Computed values

- Ca4SiP (I41/amd): DFT (r2SCAN) unscreened Drude plasma energy 2.55 eV, smallest principal value of unscreened ħω_p 2.30 eV, lowest-energy plasmon 0.91 eV, threshold photon energy ħω_ib for interband absorption 1.37 eV, width of the transparent region above the plasmon frequency 0.46 eV, total solar absorptance of an opaque surface 70 %
- C26H22Br2N2O2 (P-1): r2SCAN+rVV10 electron mass 12° off the a-axis 2.7 mₑ, m_e* (19° from c*) 9.4 mₑ, electron effective mass at 16° from [01−1] 34 mₑ
- monoclinic Na6TlSb4 (C2/c, monoclinic), 121Sb Mössbauer spectroscopy: r2SCAN+rVV10 average isomer shift relative to InSb -0.61 mm/s
- monoclinic Ba2AuAl2 (C2/c, monoclinic): DFT (r2SCAN) reflectance (λ = 450 nm) 47 %, reflectance (λ = 550 nm) 49 %, reflectance (λ = 633 nm) 49 %, reflectance (λ = 650 nm) 50 %
- K2PtTe2 (Immm): r2SCAN+rVV10 shifted to the HSE06 gap real part of the refractive index for E ∥ a at 589 nm 3.55, refractive index for 589 nm light polarised parallel to the b-axis 3.06, index of refraction for c-polarized light (589 nm) 2.20
- rhombohedral SrCu2In (R-3m, rhombohedral): DFT (r2SCAN) reflectance (λ = 450 nm) 49 %, reflectance (λ = 550 nm) 53 %, reflectance (λ = 633 nm) 66 %, reflectance (λ = 650 nm) 68 %
- Ru3AlGe2 (Cmmm): DFT (r2SCAN) formation enthalpy -0.43 eV atom⁻¹
- tetragonal TlAcNb2O7 (P4/mmm, tetragonal): DFT (r2SCAN) m_n* parallel to the (001) plane 0.38 mₑ
- KPb2SbCl8 (P2/m): r2SCAN+rVV10 formation enthalpy -1.42 eV atom⁻¹
- rhombohedral LuBiO3 (R3c, rhombohedral): DFT (r2SCAN) CBM effective mass 0.77 mₑ
- monoclinic Ni5(TeO3)4Br2 (C2/c, monoclinic): r2SCAN+U+rVV10 mean atoms-in-molecules (AIM) charge on Ni 1.35 e, mean atoms-in-molecules (AIM) charge on Te 2.33 e, mean atoms-in-molecules (AIM) charge on Br -0.65 e, mean atoms-in-molecules (AIM) charge on O -1.23 e
- hexagonal Ba4MgRh2Cu (P-6m2, hexagonal): r2SCAN+rVV10 absolute value of eQV_zz/h at the copper nucleus 28.1 MHz, highest NQR transition frequency for Cu 14.1 MHz
- tetragonal Cu12Ga3Ge (P4/mmm, tetragonal): DFT (r2SCAN) first-neighbor distance r(Cu–Cu) 2.58 Å, first-neighbor distance r(Cu–Ga) 2.58 Å, first-neighbor distance r(Cu–Ge) 2.58 Å
- Ca2GeS4 (Pnma): r2SCAN+rVV10 mean atoms-in-molecules (AIM) charge on Ca 1.54 e, mean atoms-in-molecules (AIM) charge on Ge 1.46 e, mean atoms-in-molecules (AIM) charge on S -1.14 e
- rhombohedral YPt8Ag3 (R3m, rhombohedral): DFT (r2SCAN) first-neighbor distance r(Pt–Pt) 2.64 Å, first-neighbor distance r(Pt–Ag) 2.99 Å, first-neighbor distance r(Y–Pt) 3.10 Å
- Sc2NiSi3 (Fmmm): DFT (r2SCAN) mean Bader atomic volume of scandium 11.2 Å^3, mean Bader atomic volume of nickel 17.4 Å^3, mean Bader atomic volume of silicon 19.2 Å^3